Within r2SCAN+rVV10, a C atom (in a molecule with no bond to the surface; bonded to 2 H and 2 C; C-C 1.53 Å) of intact adsorbed BuPO3H2 on α-cristobalite SiO2(101) surface with 4.9 single silanol groups per nm² (coverage 0.61 per nm²) is found to have a C-H bond distance of 1.09 Å and a Δz above the uppermost heavy atom of the adsorbate-free surface of 3.9 Å.